formula, symmetry, case, functional, remark, result
monoclinic MoTi7N8 (molybdenum titanium nitride), "P2/m, No. 10", -, PET-OMAD-S (machine-learned potential), -, formation energy -1.76 eV per atom
cubic dititanium carbide (Ti2C), "Fd-3m, No. 227", +3% isotropic strain within the (001) plane, PBEsol, -, density of states within about 0.4 eV of the Fermi level 0.580 states/eV per atom
orthorhombic Hf3TiO8 (hafnium titanium oxide), "C222, No. 21", -, r2SCANh, -, calculated band gap 4.32 eV
tetragonal HfWSe5 (hafnium tungsten selenide), "I4mm, No. 107", -, PBE, -, lattice constant a 6.847 Å; lattice constant c 12.17 Å; density 4.407 g/cm³; mean distance to the nearest neighbour 2.420 Å
Ti3VO8, Immm, +1% uniaxial strain along [010], WC, -, calculated band gap 0.00 eV
HfSi5N8, Pm, -, PBEsol, -, calculated band gap 2.90 eV
rhombohedral Hf4WSi5 (hafnium tungsten silicide), "R-3m, No. 166", -, MACE-MPA-0 (machine-learned potential), -, lowest optical phonon at the zone centre (negative if imaginary) 63.85 cm⁻¹
monoclinic Zr2NbCN2, "Cm, No. 8", ordered Cm structure with 67% unlike-atom pairs, LDA, doubtful: it includes the strain energy of another functional's geometry, formation energy -1.35 eV per atom
TiIrO4, Cmmm, -1% uniaxial strain along [001], TPSS, -, density of states within about 0.2 eV of the Fermi level 0.364 states/eV per atom
rhombohedral Eu-Mn-Hg compound Eu13Mn4Hg7, "R3m, No. 160", -, PBE+U, -, largest spin moment on one atom 6.830 μB
MnVO3, R-3, at 6 GPa, PBE, -, magnetic moment 0.80 μB per atom
hexagonal SbVP2Cl2, "P-6m2, No. 187", -, PBE, doubtful, largest spin moment on one atom 0.308 μB